Simulation summary

Calculations on the La-Pt-Ga-Al compound LaPt4Ga2Al (R-3m) with r²SCAN yield an electrons per atom (filled shells, Ga 4s) of 1.1, a band centre from the Fermi level (filled shells, Ga 4s) of -7.37 eV, an electrons per atom (filled shells, Ga 4p) of 2.2, a band centre from the Fermi level (filled shells, Ga 4p) of -3.94 eV, an electrons per atom (filled shells, Al 3p) of 2.1 and a band centre from the Fermi level (filled shells, Al 3p) of -5.36 eV. With r²SCAN, we obtain for the La-Y-Sc compound La3Y2Sc (Cmmm) an electrons per atom (filled shells, Sc 3d) of 1.6 and a band centre from the Fermi level (filled shells, Sc 3d) of -0.84 eV. Calculations on TeSe2 (Cmmm) with r²SCAN+rVV10 yield an electrons per atom (filled shells, Te 5s) of 2.0, a band centre from the Fermi level (filled shells, Te 5s) of -10.43 eV, an electrons per atom (filled shells, Te 5p) of 3.7, a band centre from the Fermi level (filled shells, Te 5p) of -2.66 eV, an electrons per atom (filled shells, Se 4p) of 4.2 and a band centre from the Fermi level (filled shells, Se 4p) of -3.07 eV. Calculations on G-phase Nb6Ni16Ge7 with r²SCAN yield an electrons per atom (filled shells, Nb 4d) of 4.3, a band centre from the Fermi level (filled shells, Nb 4d) of -2.72 eV, an electrons per atom (filled shells, Ni 3d) of 8.9, a band centre from the Fermi level (filled shells, Ni 3d) of -2.35 eV, an electrons per atom (filled shells, Ge 4s) of 1.3 and a band centre from the Fermi level (filled shells, Ge 4s) of -10.40 eV. Calculations on the bismuth molybdenum oxide Bi2MoO6 (P4_2/mnm) with r²SCAN yield an electrons per atom (filled shells, O 2p) of 4.9 and a band centre from the valence band top (filled shells, O 2p) of -3.29 eV. With r²SCAN, we obtain for Ru2GeP (P21/c) an electrons per atom (filled shells, P 3p) of 3.3 and a band centre from the Fermi level (filled shells, P 3p) of -4.98 eV. With r²SCAN+rVV10, we obtain for C28H26N4O8 (P-1) an electrons per atom (filled shells, C 2p) of 2.7, a band centre from the valence band top (filled shells, C 2p) of -4.75 eV, an electrons per atom (filled shells, H 1s) of 0.7, a band centre from the valence band top (filled shells, H 1s) of -5.54 eV, an electrons per atom (filled shells, O 2p) of 4.7 and a band centre from the valence band top (filled shells, O 2p) of -3.17 eV. With r²SCAN, we obtain for YAu4Sn (P6/mmm) an electrons per atom (filled shells, Y 4d) of 2.2, a band centre from the Fermi level (filled shells, Y 4d) of -3.01 eV, an electrons per atom (filled shells, Au 5d) of 9.7, a band centre from the Fermi level (filled shells, Au 5d) of -4.48 eV, an electrons per atom (filled shells, Sn 5s) of 1.7 and a band centre from the Fermi level (filled shells, Sn 5s) of -7.08 eV. Calculations on In3AsO7 (C2221) with r²SCAN yield an electrons per atom (filled shells, As 4p) of 1.2, a band centre from the valence band top (filled shells, As 4p) of -5.53 eV, an electrons per atom (filled shells, O 2p) of 4.9 and a band centre from the valence band top (filled shells, O 2p) of -2.62 eV. With r²SCAN, we obtain for Ca2LuSbO6 (R-3) an electrons per atom (filled shells, Sb 5p) of 1.1, a band centre from the valence band top (filled shells, Sb 5p) of -4.25 eV, an electrons per atom (filled shells, O 2p) of 5.1 and a band centre from the valence band top (filled shells, O 2p) of -1.87 eV. Calculations on the Sc-Mg-Au-In compound Sc2MgAu4In (R-3m) with r²SCAN yield an electrons per atom (filled shells, Sc 3d) of 2.0, a band centre from the Fermi level (filled shells, Sc 3d) of -2.52 eV, an electrons per atom (filled shells, Au 5d) of 9.7, a band centre from the Fermi level (filled shells, Au 5d) of -5.09 eV, an electrons per atom (filled shells, In 5s) of 1.3 and a band centre from the Fermi level (filled shells, In 5s) of -6.10 eV. Calculations on the La-Mg-In compound La3MgIn3 (C2/m) with r²SCAN yield an electrons per atom (filled shells, In 5p) of 2.5 and a band centre from the Fermi level (filled shells, In 5p) of -1.32 eV. Calculations on La3Ga2Ge4 (C2/m) with r²SCAN yield an electrons per atom (filled shells, La 5d) of 2.1, a band centre from the Fermi level (filled shells, La 5d) of -2.62 eV, an electrons per atom (filled shells, La 4f) of 0.2, a band centre from the Fermi level (filled shells, La 4f) of -1.65 eV, an electrons per atom (filled shells, Ga 4s) of 1.1 and a band centre from the Fermi level (filled shells, Ga 4s) of -6.98 eV. Calculations on the Sr-Au-Sn compound Sr3Au4Sn4 (Immm) with r²SCAN yield an electrons per atom (filled shells, Au 5d) of 9.7, a band centre from the Fermi level (filled shells, Au 5d) of -4.77 eV, an electrons per atom (filled shells, Sn 5s) of 1.6, a band centre from the Fermi level (filled shells, Sn 5s) of -7.26 eV, an electrons per atom (filled shells, Sn 5p) of 3.2 and a band centre from the Fermi level (filled shells, Sn 5p) of -2.66 eV. With r²SCAN, we obtain for the Ba-Au-In compound Ba3Au4In4 (I-43m) an electrons per atom (filled shells, In 5p) of 2.6 and a band centre from the Fermi level (filled shells, In 5p) of -2.46 eV. Calculations on MgHg2Te3 (Cmc21) with r²SCAN+rVV10 yield an electrons per atom (filled shells, Hg 5d) of 10, a band centre from the valence band top (filled shells, Hg 5d) of -6.73 eV, an electrons per atom (filled shells, Te 5s) of 1.9, a band centre from the valence band top (filled shells, Te 5s) of -10.97 eV, an electrons per atom (filled shells, Te 5p) of 5.0 and a band centre from the valence band top (filled shells, Te 5p) of -2.08 eV. With r²SCAN, we obtain for ScAlTeO6 (P-31c) an electrons per atom (filled shells, Te 5p) of 1.2, a band centre from the valence band top (filled shells, Te 5p) of -5.22 eV, an electrons per atom (filled shells, O 2p) of 5.0 and a band centre from the valence band top (filled shells, O 2p) of -2.37 eV. Calculations on C2H8N8O6Sr (C2/c) with r²SCAN+rVV10 yield an electrons per atom (filled shells, C 2p) of 2.1, a band centre from the valence band top (filled shells, C 2p) of -5.50 eV, an electrons per atom (filled shells, O 2p) of 4.9, a band centre from the valence band top (filled shells, O 2p) of -3.53 eV, an electrons per atom (filled shells, N 2p) of 2.9 and a band centre from the valence band top (filled shells, N 2p) of -4.49 eV. With r²SCAN, we obtain for La4CrOSe6 (Pmn2_1) an electrons per atom (filled shells, O 2p) of 4.7, a band centre from the valence band top (filled shells, O 2p) of -4.71 eV, an electrons per atom (filled shells, Se 4p) of 4.6 and a band centre from the valence band top (filled shells, Se 4p) of -3.01 eV. Calculations on the potassium sodium copper arsenide K4NaCuAs2 (P6_3/mmc) with r²SCAN+rVV10 yield an electrons per atom (filled shells, As 4p) of 4.7 and a band centre from the valence band top (filled shells, As 4p) of -1.16 eV. With r²SCAN, we obtain for the zirconium gold zinc carbide Zr4AuZnC2 (P-6m2) an electrons per atom (filled shells, Zr 4d) of 3.0, a band centre from the Fermi level (filled shells, Zr 4d) of -2.40 eV, an electrons per atom (filled shells, Au 5d) of 9.6, a band centre from the Fermi level (filled shells, Au 5d) of -4.86 eV, an electrons per atom (filled shells, Zn 3d) of 9.9 and a band centre from the Fermi level (filled shells, Zn 3d) of -6.78 eV. With r²SCAN, we obtain for Zn4Ga3Al (C2/m) an electrons per atom (filled shells, Zn 3d) of 10, a band centre from the Fermi level (filled shells, Zn 3d) of -7.92 eV, an electrons per atom (filled shells, Ga 4s) of 1.3, a band centre from the Fermi level (filled shells, Ga 4s) of -5.95 eV, an electrons per atom (filled shells, Ga 4p) of 2.3 and a band centre from the Fermi level (filled shells, Ga 4p) of -3.72 eV. With r²SCAN, we obtain for the nickel titanium sulfide Ni3TiS4 (P-43m) an electrons per atom (filled shells, Ni 3d) of 8.7, a band centre from the Fermi level (filled shells, Ni 3d) of -1.97 eV, an electrons per atom (filled shells, Ti 3d) of 3.0, a band centre from the Fermi level (filled shells, Ti 3d) of -2.81 eV, an electrons per atom (filled shells, S 3p) of 4.6 and a band centre from the Fermi level (filled shells, S 3p) of -3.89 eV. Calculations on the strontium arsenide SrAs (Immm) with r²SCAN+rVV10 yield an electrons per atom (filled shells, As 4s) of 1.7, a band centre from the valence band top (filled shells, As 4s) of -10.63 eV, an electrons per atom (filled shells, As 4p) of 4.5 and a band centre from the valence band top (filled shells, As 4p) of -2.54 eV.